amorphous WO3 with 4.1 × 10¹⁴ OH/cm² (model of W native oxide), HfCl4 adsorbed on a full inhibitor layer of bis(dimethylamino)dimethylsilane (bound by SiMe2(NMe2)2 + 2 H* → SiC4H13N* + C2H7N; 2.0 per nm²), in-plane cell area 1.46 nm²
functional: ωB97M-V//r²SCAN+rVV10
remark: not checked against measurements; one patch of a glass that a learned potential made; other bonds change too
non-dissociative adsorption energy (negative if bound): -1.48 eV

hydroxylated monoclinic ZrO2(-111), with 4.5 bridging OH per nm², tricarbonyl(trimethylenemethane)ruthenium adsorbed on a full inhibitor layer of butanal (bound by butanal + H* → C4H9O*; 3.0 per nm²), less one molecule per cell,, 1.33 nm² cell
functional: optB88-vdW//r²SCAN+rVV10
remark: not checked against measurements
non-dissociative adsorption energy (negative if bound): -1.12 eV

clean Ru(0001), methoxo(methyl)bis(methylcyclopentadienyl)hafnium adsorbed on a full inhibitor layer of trimethoxy(propyl)silane (bound by Si(nPr)(OMe)3 → SiC6H15O3* + ½ H2; 1.9 per nm²), in-plane cell area 1.57 nm²
functional: r²SCAN+rVV10
remark: not checked against measurements
non-dissociative adsorption energy (negative if bound): -0.81 eV

clean TiN (100) facet, MoO2Cl2 adsorbed on a full inhibitor layer of butylphosphonic acid (bound by BuPO3H2 → PC4H10O3* + ½ H2; 5.6 per nm²), less one molecule per cell,, in-plane cell area 1.78 nm²
functional: optB88-vdW//r²SCAN+rVV10
remark: not checked against measurements; the adsorbed precursor is ionized, so this holds only at about one per cell
non-dissociative adsorption energy (negative if bound): -0.87 eV

Si(110) covered by a monolayer of hydrogen (one atom bound to each uppermost Si), PCl3 adsorbed, in-plane cell area 1.25 nm²
functional: HSE06-D3(BJ)//r²SCAN+rVV10
remark: not checked against measurements
non-dissociative adsorption energy (negative if bound): -0.42 eV

amorphous TiO2 with 4.1 OH per nm², (1-ethyl-1,4-cyclohexadiene)(ethylbenzene)ruthenium adsorbed, 1.46 nm² cell
functional: rev-vdW-DF2//r²SCAN+rVV10
remark: not checked against measurements; crowded by its periodic images; one patch of a glass that a learned potential made
non-dissociative adsorption energy (negative if bound): -1.23 eV

amorphous SiO2 film surface with an areal OH density of 4.1/nm², PH3 adsorbed, in-plane cell area 1.45 nm²
functional: rev-vdW-DF2//r²SCAN+rVV10
remark: not checked against measurements; one patch of a glass that a learned potential made; the slab has a lower form
non-dissociative adsorption energy (negative if bound): -0.47 eV

a-Si3N4 with an areal density of 4.3 per nm² for NH2 and 4.3 per nm² for NH, Mo(CO)6 adsorbed on a full inhibitor layer of acetic acid (bound by AcOH + NH2* → C2H3O2* + NH3; 4.3 per nm²), in-plane cell area 1.16 nm²
functional: rev-vdW-DF2//r²SCAN+rVV10
remark: not checked against measurements; one patch of a glass that a learned potential made; the slab has a lower form
non-dissociative adsorption energy (negative if bound): -0.51 eV

bare Rh(111), aniline adsorbed, 0.99 nm² cell
functional: r²SCAN+rVV10
remark: r2SCAN+rVV10's magnetism here may be an artefact
non-dissociative adsorption energy (negative if bound): -3.25 eV

amorphous Al2O3 film surface with an areal OH density of 7.2/nm², acetone adsorbed, in-plane cell area 1.11 nm²
functional: rev-vdW-DF2//r²SCAN+rVV10
remark: not checked against measurements; includes a surface proton's move; one patch of a glass that a learned potential made; the slab has a lower form
non-dissociative adsorption energy (negative if bound): -1.03 eV

bare Mo(110), tetrakis(ethylmethylamido)hafnium adsorbed, 1.12 nm² cell
functional: RPBE//r²SCAN+rVV10
remark: not checked against measurements; crowded by its periodic images
non-dissociative adsorption energy (negative if bound): 0.36 eV

amorphous Ta2O5 film surface with an areal OH density of 4.7/nm², tetrakis(dimethylamido)hafnium adsorbed on a full inhibitor layer of trimethoxy(propyl)silane (bound by Si(nPr)(OMe)3 + H* → SiC5H13O2* + CH4O; 1.6 per nm²), in-plane cell area 1.27 nm²
functional: ωB97M-V//r²SCAN+rVV10
remark: not checked against measurements; one patch of a glass that a learned potential made; the slab has a lower form
non-dissociative adsorption energy (negative if bound): -0.98 eV

clean Cu(111), tetrakis(dimethylamido)hafnium adsorbed on a full inhibitor layer of 1-octanethiol (bound by OctSH → C8H17S* + ½ H2; 6.1 per nm²), less one molecule per cell,, in-plane cell area 1.48 nm²
functional: rev-vdW-DF2//r²SCAN+rVV10
remark: not checked against measurements
non-dissociative adsorption energy (negative if bound): -0.53 eV

clean Co(0001), acetylacetone (enol) adsorbed, in-plane cell area 0.84 nm²
functional: r²SCAN+rVV10
non-dissociative adsorption energy (negative if bound): -1.35 eV

amorphous HfO2 with 6.7 OH per nm², tetrakis(ethylmethylamido)hafnium adsorbed on a full inhibitor layer of bis(dimethylamino)dimethylsilane (bound by SiMe2(NMe2)2 + H* → SiC4H12N* + C2H7N; 1.7 per nm²), less one molecule per cell,, 1.19 nm² cell
functional: ωB97M-V//r²SCAN+rVV10
remark: not checked against measurements; crowded by its periodic images; one patch of a glass that a learned potential made
non-dissociative adsorption energy (negative if bound): -1.63 eV

clean C54-TiSi2(001), MoCl5 adsorbed on a full inhibitor layer of aniline (bound by aniline → C6H6N* + H*; 4.5 per nm²), in-plane cell area 1.57 nm²
functional: r²SCAN+rVV10
remark: not checked against measurements; the adsorbed precursor is ionized, so this holds only at about one per cell; the slab has a lower form
non-dissociative adsorption energy (negative if bound): -0.92 eV

Cu2O(100) model of the Cu native oxide, with 5.6 bridging OH sites per nm², tricarbonyl(trimethylenemethane)ruthenium adsorbed on a full inhibitor layer of aniline (bound by aniline + OH* → C6H6N* + H2O; 4.2 per nm²), less one molecule per cell,, in-plane cell area 1.43 nm²
functional: HSE06-D3(BJ)//r²SCAN+rVV10
remark: not checked against measurements
non-dissociative adsorption energy (negative if bound): -0.67 eV

clean W(110), pentakis(dimethylamido)tantalum adsorbed, in-plane cell area 1.13 nm²
functional: RPBE//r²SCAN+rVV10
remark: not checked against measurements; the adsorbed molecule has a nearly broken bond
non-dissociative adsorption energy (negative if bound): 1.70 eV